First-principles data

At the PBEsol level, Cs2LiBiCl6 (space group P4/mmm) (remark: without LO-TO splitting) shows a highest phonon wavenumber at q = 0 (without LO–TO splitting) of 256 cm^-1.